Computed values

* ScMgAl2 (space group P4/mmm): r2SCAN+rVV10 bulk modulus 76 GPa
* InSb2 (space group P-3m1): r²SCAN density 6.85 g/cm³, energy above competing phases 177 meV/atom, cohesive energy 2.49 eV/atom, states at Fermi level 0.53 per eV per atom
* NaPd3B2 (space group P6/mmm): r²SCAN volume 13 Å³/atom
* LiW₃O₈ (space group P1̄): r²SCAN density 8.59 g/cm³, energy above competing phases 92 meV/atom, cohesive energy 6.21 eV/atom
* Cs₂HfGe₂O₆ (space group R3̄m): the Bethe-Salpeter equation (on r2SCAN's bands) binding energy of the lowest singlet exciton by the Bethe-Salpeter equation 0.391 eV, height of the first bright exciton above the lowest singlet 0.000 meV, separation of the lowest singlet from the first that isn't dark 0.000 meV
* SbBO4 (space group I41/amd), temperature: 300: Boltzmann equation in r2SCAN mean lattice thermal conductivity at 300 K by the Boltzmann equation in r2SCAN 24.29 W/(m K), lattice thermal conductivity in r2SCAN at 300 K in the worst direction 22.2 W/(m K), ratio of the best direction's lattice thermal conductivity to the worst's at 300 K by the Boltzmann equation in r2SCAN 1.28, mean width of the phonons, as a share of their frequency, at 300 K by the Boltzmann equation in r2SCAN 0.98 %, share of the lattice thermal conductivity that is tunnelling between modes at 300 K by the Boltzmann equation in r2SCAN 1.89 %
* Ca₃La₂C₁₀ (space group Immm): r²SCAN shear modulus 32 GPa, Young's modulus 85 GPa
* BeSiP2 (space group I-42d): TASK calculated excess of the least direct gap over the band gap in TASK 0.01 eV
* FeAl₂O₄ (space group I4₁/amd): PBEsol+U static dielectric constant 11
* Ge₄Re₃Te₃ (space group Im3̄m), (211) slab: r2SCAN+rVV10 (remark: may be polar) surface energy 1.4 J/m2
* Sr₄HfO₆ (space group R3̄c): Boltzmann equation in the hybrid HSE06 share of the lattice thermal conductivity that is tunnelling between modes at 300 K by the Boltzmann equation in HSE06 17.83 %, ratio of the best direction's lattice thermal conductivity to the worst's at 300 K by the Boltzmann equation in HSE06 1.52, lattice thermal conductivity in HSE06 at 300 K in the worst direction 2.20 W/(m K), mean width of the phonons, as a share of their frequency, at 300 K by the Boltzmann equation in HSE06 3.16 %, mean lattice thermal conductivity at 300 K by the Boltzmann equation in HSE06 2.61 W/(m K)
* Ca₂WO₅ (space group Pna2₁), (210) slab: r2SCAN+U surface energy 0.8 J/m2
* BaBi₂O₆ (space group P3̄1m): r²SCAN density 6.86 g/cm³, energy above competing phases -9 meV/atom, cohesive energy 4.10 eV/atom
* ordered CaIn₀.₅Ga₀.₅ (space group Fm3̄m), (331) slab: PBEsol work function 3.2 eV
* PbGdFeTiO6 (space group Pc): r²SCAN largest atomic moment 6.87 μB, magnetisation 0.00 T, lead of parallel spins over the best other order -13 meV per magnetic atom
* Mn3Sb (space group I4/mmm): r²SCAN largest atomic moment 3.72 μB, magnetisation 0.00 T, size of the spin polarisation at Fermi level 0.00 %, lead of parallel spins over the best other order -85 meV per magnetic atom